clean W(110) surface, reaction CHO2* → H* + CO2 at a full inhibitor layer of HCOOH (bound by HCOOH → CHO2* + ½ H2; 7.4 per nm²), 1.48 nm² cell / transition-state theory on rev-vdW-DF2//r²SCAN+rVV10 (remark: r2SCAN+rVV10 missed its lab check on layers' densities and losses; a higher saddle may lie on the way) / kB T² d ln k_fwd/dT at 250 °C 1.39 eV / log10 of the first-order rate constant of the forward reaction in s⁻¹ at 250 °C 0.4 / decadic logarithm of the reverse reaction rate constant, k in s⁻¹, at 250 °C 3.8
the fourth transition state in the aqueous cleavage of the Si-N bond of Si(NHSiH3)2F-NHSiH3 (a cluster model of silicon nitride) by water (helped by H2PO4⁻), 3 further explicit waters, etchant at 1 mol/L, associative path; at this point: Si-N breaks / B3LYP-D4/C-PCM / r(Si–N_leaving) 2.646 angstrom / imaginary frequency magnitude 80 1/cm
Yb-for-Hf substitution at the (010)-plane 180° ferroelectric domain wall in o-phase (Pca2_1) Hf0.5Zr0.5O2, with the tetragonal pattern reversed and the polar layers in register, which is locally Pbca, cations ordered in planes that alternate along c, charge -1, defect at (0, 0, 0) of the non-polar parent's cell, one defect per 53 Å² of wall / r²SCAN on r²SCAN+rVV10 geometries (remark: not checked against measurements; uncorrected for its images' field, which can attract the wall) / domain-wall binding energy of the defect (positive = bound) 0.040 eV / abs(ΔE) between the two domains 0.000 eV
amorphous InGaZnO4 with a low mass density of 4.75 g cm⁻³, O atom (bonded to 3 In and 1 Zn; 2.71 Å from the defect) at an O vacancy (charge 0; the missing O was bonded to 3 In; nearest metals In at 1.8 Å, In at 1.9 Å, In at 2.3 Å, Ga at 3.2 Å and Zn at 3.6 Å) / r²SCAN (remark: not checked against measurements; a learned potential made the glass; with the core hole its sign may differ) / initial-state O 1s core-level shift (CLS) from the mean O binding energy in the defect-free film 0.66 eV / initial-state O 1s core-level binding energy shift relative to the same atom in the defect-free structure 0.09 eV
N on O's site in amorphous In-Ga oxide (In:Ga = 1:1), at an O site originally bonded to Ga at 1.90 Å, Ga at 1.92 Å, In at 2.24 Å, Fermi level at the conduction band minimum, against ½N2 and ½O2 / DD-PBE0 (remark: a learned potential made the glass; not checked against measurements, and a related check on crystals missed; one site in one model; may include the glass's own relaxation) / energy of formation for charge state -1 3.05 eV
wurtzite AlN alloyed with Ca at 8.33% of the metal sites and O at 8.33% of the non-metal sites, stress-free, one quasi-random Al44Ca4N44O4 cell / HSE (remark: the same calculation in r2SCAN+rVV10 missed its lab check) / electronic dielectric constant in the basal plane 4.11 / ε∞,∥ 4.27
amorphous In-Ga-Zn oxide (In:Ga:Zn = 1:3:2), O atom (bonded to 1 In, 1 Ga and 2 Zn; 2.79 Å from the defect) at an O vacancy holding one H (charge -1; as H on metal; the missing O was bonded to 1 In, 1 Ga and 1 Zn; nearest metals Zn at 1.5 Å, Ga at 1.6 Å, In at 2.4 Å, Ga at 3.1 Å and Zn at 3.3 Å) / r²SCAN (remark: not checked against measurements; a learned potential made the glass; the structure isn't a minimum in HSE06; metals trap two of the electrons, and in HSE06 such forms are almost never as stable as charge +1; without the cell's charged background, about 0.2 eV higher per unit of positive charge; with the core hole its sign may differ) / initial-state O 1s core-level shift (CLS) from the mean O binding energy in the defect-free film 0.12 eV / initial-state O 1s core-level binding energy shift relative to the same atom in the defect-free structure -0.02 eV
pristine monoclinic HfO2(-111) slab after swapping 5.3 O atoms per nm² for 2 F atoms each, reaction O(surface) + F2(g) → 2 F(surface) + 1/2 O2(g), 1.31 nm² cell / rev-vdW-DF2//r²SCAN+rVV10 (remark: not checked against measurements) / integral reaction energy at this coverage, averaged from zero coverage -4.77 eV
bixbyite In2O3 (space group Ia-3), Cu on In's site, on the In site with 6 O neighbours at a mean 2.18 Å, net spin 3 μB at charge +1 and 2 μB at charge 0 / HISS + one-dimensional multiphonon theory with HSE06 coupling (remark: the spin is unsure; the carrier changes its orbital on the way; the host also self-traps holes; from an extrapolated curve; such values missed their lab check badly, and real capture can be far faster) / hole capture cross section by direct multiphonon emission at 300 K for the defect in charge state 0 2e-15 cm²
P21/c HfO2 with 9.38% of the cations replaced by Ce, stress-free, one quasi-random Hf29Ce3O64 cell / HSE06 on r²SCAN+rVV10 geometries (remark: not checked against measurements) / energy above the polar orthorhombic phase (Pca2_1) -49.4 meV per formula unit
amorphous In-Ga-Zn oxide (In:Ga:Zn = 5:1:3), O atom (bonded to 2 In and 2 Zn; 2.83 Å from the defect) at an O vacancy holding two H (charge +2; as one H on metal and a hydroxyl; the missing O was bonded to 3 In and 1 Zn; nearest metals In at 2.1 Å, In at 2.1 Å, In at 2.6 Å, Zn at 2.7 Å and In at 3.6 Å) / r²SCAN (remark: such values missed their lab check; a learned potential made the glass; includes a lasting rearrangement of the glass) / ¹⁷O C_Q 2.47 MHz / η (EFG) 0.49
α-cristobalite SiO2(101) with 4.9 Q3 silanols (single Si-OH) per nm², reaction O-SiH(NMe2)2* + OH → O-Si(NMe2)2(OH)* + H (ligand's substitution by a radical; following O-H* + SiH(NMe2)3 → O-SiH(NMe2)2* + HNMe2; the grafted Si is bonded to one O of the surface), 1.63 nm² cell / RPBE//r²SCAN+rVV10 (remark: not checked against measurements; a higher saddle may lie on the way; depends on whether the radical takes a hydrogen bond) / apparent barrier referenced to separated reactants -1.20 eV / ΔE‡_rev (adsorbed products) 0.02 eV / overall activation energy, largest rise from any state to a later one, with desorption included 0.03 eV
a-Al2O3 with a surface OH coverage of 7.2 per nm², reaction [C2H3O2]* + WCl5 → Cl* + [C2H3O2]WCl4* at a full inhibitor layer of acetic acid (bound by AcOH + OH* → C2H3O2* + H2O; 5.4 per nm²), 1.11 nm² cell / r²SCAN+rVV10 (remark: not checked against measurements; from a constrained structure, not a true saddle; one patch of a glass that a learned potential made; the reference layer relaxed to a lower form; the slab has a lower form) / transition-state energy referenced to the reactants at infinite separation 0.91 eV / ΔE‡ (from the adsorbed state) 2.37 eV
otherwise H-terminated Si(001)-(2×1), reaction GeH4(g) → GeH3* + H* (dissociative adsorption; GeH3 goes to the Ge atom and H to the Si atom) at the two atoms of one dimer (bare Si and bare Ge), 2.36 nm² cell / transition-state theory on RPBE//r²SCAN+rVV10 (remark: r2SCAN+rVV10 missed its lab check on barriers) / log10 r (r in s⁻¹ per free site), from the gas phase at 1 Torr and 400 °C -0.8 / log10 r (r in s⁻¹ per free site), from the gas phase at 1 Torr and 600 °C 0.1 / log10 r (r in s⁻¹ per free site), from the gas phase at 1 Torr and 800 °C 0.7 / log10 r (r in s⁻¹ per free site), from the gas phase at 1 Torr and 1000 °C 1.2
cyclo[C(CH2CH3)CH2CH2CH2CH]* → cyclo[C(CH2CH3)CH2CH2CHCH]* + H* on Ni/Si-terminated NiSi(111) / harmonic transition-state theory on r²SCAN+rVV10//rev-vdW-DF2 (remark: the same calculation in rev-vdW-DF2 missed its lab check on barriers) / 200 °C forward rate constant, log10(k/s⁻¹) 1.3 / 300 °C forward rate constant, log10(k/s⁻¹) 3.5 / 400 °C forward rate constant, log10(k/s⁻¹) 5.0 / log10 kb (s⁻¹ per site, unit coverages) at 300 °C -4.3 / log10 of the reaction probability per incident gas molecule at 300 °C -0.2
gaseous BiI⁻, anion of: bismuth monoiodide / ωB97M-V//ωB97X-D3(BJ) (remark: a ground state's spin is unsure) / spin multiplicity of the lowest electronic state 2
the reaction TiH(NH2)Cl* → Ti(NH2)Cl* + H* on N/Ti-terminated TiN(100) / r²SCAN+rVV10//rev-vdW-DF2 (remark: the same calculation in rev-vdW-DF2 missed its lab check) / reaction barrier measured from the adsorbed reactant 1.22 eV
β-Si3N4 (0001) surface with NH2 and NH densities of 6.0 and 6.0 nm⁻², respectively, reaction N-TaCl4* + NH3 → N-TaCl3(NH2)* + HCl (co-reactant's ligand exchange; following N-H* + TaCl5 → N-TaCl4* + HCl; the grafted Ta is bonded to one N of the surface; one surface proton has also moved), 1.50 nm² cell / rev-vdW-DF2//r²SCAN+rVV10 (remark: r2SCAN+rVV10 missed its lab check on barriers; other bonds change too; the saddle may be that of another motion) / overall activation energy, largest rise from any state to a later one, with desorption included 1.71 eV
4H-SiC (space group P63mc), Pd on Si's site, 4H polytype, hexagonal (h) Si site, charge -1, 3 unpaired electrons, no free-carrier scattering, 1e20 defects/cm³ / PBEsol (partly with r²SCAN force constants) + T-matrix and Boltzmann transport (remark: the same calculation in r2SCAN missed its lab check on dopants that give free carriers; leaves out scattering by the defect's spin or reorientation; from a small supercell, whose images affect the defect strongly) / mean phonon-defect scattering rate at 2 THz (mass perturbation only) 0.82 ns⁻¹ / mean phonon-defect scattering rate at 3 THz (mass perturbation only) 6.3 ns⁻¹ / mean phonon-defect scattering rate at 4 THz (mass perturbation only) 42 ns⁻¹ / mean phonon-defect scattering rate at 6 THz (mass perturbation only) 290 ns⁻¹ / mean phonon-defect scattering rate at 8 THz (mass perturbation only) 74 ns⁻¹ / mean phonon-defect scattering rate at 12 THz (mass perturbation only) 60 ns⁻¹
the aqueous cleavage of the Ge-Ge bond of GeH2(GeH3)-GeH3 (a cluster model of germanium) by HF with H3O⁺, 3 further explicit waters, etchant at 1 mol/L, its parts already together, an alternative to the lowest path found, dissociative path / ωB97M-V/SMD//B3LYP-D4 (remark: this method missed its lab check; rough, as a constrained structure stands in for a saddle; ωB97M-V's barriers for Ge and SiGe are far above those from measured etch rates) / Δ‡G at 25 °C (greatest increase from the reactants or any preceding local minimum) 180.5 kJ/mol
H-terminated Si(100)-(2×1), one H per surface dimer atom, reaction BCl3 → BCl2* + Cl*, 1.18 nm² cell / HSE06-D3(BJ)//r²SCAN+rVV10 (remark: not checked against measurements) / energy change from isolated reactants to adsorbed products, surface annealed -0.30 eV
Ni5P3Sr (space group Cmcm), r2SCAN structure, axes a < c < b / r²SCAN + Boltzmann transport with a constant mean free path (remark: this method missed its lab check; a component's sign depends on the scattering that is assumed; the bands' parts of the mean Hall coefficient nearly cancel, so unequal scattering could change even its sign) / ordinary RH (B ∥ a, B → 0, 295 K) 0.712 ×10⁻¹⁰ m³/C / ordinary RH (B ∥ b, B → 0, 295 K) -0.916 ×10⁻¹⁰ m³/C / weak-field ordinary Hall constant at 295 K for a c-axis field (positive if hole-like) 2.70 ×10⁻¹⁰ m³/C / ordinary Hall effect (OHE) coefficient averaged over orientations at 295 K (weak field, negative for electrons) 0.831 ×10⁻¹⁰ m³/C
the reaction Rh(Cp)* → Rh* + (Cp)* on Al/Rh-terminated RhAl(110) / rev-vdW-DF2 (remark: a much lower path may exist; DFT didn't follow the whole path) / Rh-C bond length in the transition state (breaking bond) 3.18 angstrom / magnitude of the imaginary vibrational wavenumber at the saddle point, slab kept rigid 57 1/cm / net QTAIM charge on the adsorbate in the transition state -1.24 e / zero-point vibrational energy correction to the forward reaction barrier -0.07 eV
gas-phase reaction As(NMe2)3 + NH3 → As(NH2)(NMe2)2 + HNMe2 / r²SCAN-D4//PBE0-D3(BJ) (remark: not checked against measurements) / enthalpy of reaction at 298 K 8.7 kJ/mol